Calculated properties

SiO₂ (amorphous, F coverage 4.1 nm⁻²), etch step (*O)SiF3 + ClF3(g) → *OClF2 + SiF4(g) (ClF3 breaking the last Si-O back bond; once the site has reacted with 1 HF), scission of the 1.61 Å bond at the Si with starting bonds Si-F 1.56, 1.57, 1.57 Å and Si-O 1.61 Å, in-plane cell area 1.45 nm² by transition-state theory on r²SCAN+rVV10 (remark: this method missed its lab check on barriers; a lower path may exist; one patch of a glass that a learned potential made; one site of one small amorphous model; the surface is metastable, as it has a lower form) => log10 of the rate of crossing the barrier in s⁻¹ (from the gas at 1 Torr, per free site, 25 °C) -3.1, log10 of the rate of crossing the barrier in s⁻¹ (from the gas at 1 Torr, per free site, 250 °C) -1.8, log10 of the rate of crossing the barrier in s⁻¹ (from the gas at 1 Torr, per free site, 600 °C) -0.9, log10 of the rate constant of crossing the barrier in s⁻¹ (from the adsorbed state, 25 °C) 3.8, log10 of the rate constant of crossing the barrier in s⁻¹ (from the adsorbed state, 250 °C) 6.8, log10 of the rate constant of crossing the barrier in s⁻¹ (from the adsorbed state, 600 °C) 8.4
otherwise H-terminated Si(001)-(2×1) with rebonded SB steps, reaction SiHCl3(g) → SiCl3* + H* (dissociative adsorption) at the two atoms of the upper terrace's last dimer (bare Si and bare Si), 4.73 nm² simulation cell by transition-state theory on rev-vdW-DF2//r²SCAN+rVV10 (remark: r2SCAN+rVV10 missed its lab check on barriers) => log10 of the rate of crossing the barrier in s⁻¹ (from the gas at 1 Torr, per free site, 400 °C) 0.5, log10 of the rate of crossing the barrier in s⁻¹ (from the gas at 1 Torr, per free site, 600 °C) 0.7, log10 of the rate of crossing the barrier in s⁻¹ (from the gas at 1 Torr, per free site, 800 °C) 0.9, log10 of the rate of crossing the barrier in s⁻¹ (from the gas at 1 Torr, per free site, 1000 °C) 1.0, log10 of the rate constant of crossing the barrier in s⁻¹ (from the adsorbed state, 400 °C) 9.0, log10 of the rate constant of crossing the barrier in s⁻¹ (from the adsorbed state, 600 °C) 9.6